DFT results

a rutile cell of 16 TiO2 formula units with 2 Ti replaced with Al and 1 O atom removed (most energetically favorable configuration examined, (100) film with +2% biaxial misfit strain, symmetry P1) was studied in r²SCAN+rVV10 (remark: not checked against measurements; the rutile cell can't hold a distortion that may lower it), where its ECoN(Ti) equals 5.5, its maximum deviation of titanium from its ideal crystallographic position equals 0.40 angstrom and its maximum deviation of oxygen from its ideal crystallographic position equals 0.18 angstrom.